DFT results

[HSE06] HfPbS2Te2, 2D form (remark: doubtful: this k-mesh is coarse for a metal): workfunction = 5.85 eV
[r2SCAN] Co4NiCu2(11-20) in R3m, #160, 3.7-Å-thick slab: workfunction = 4.38 eV
[HSE06] MgPdF4, (010) film, about 13 Å thick ({110} on the underlying tetragonal axes), with H for the outermost F: workfunction = 6.09 eV
[HSE06] CaRhSb2(100) in P4/nmm, #129, 8.6-Å-thick slab: workfunction = 3.94 eV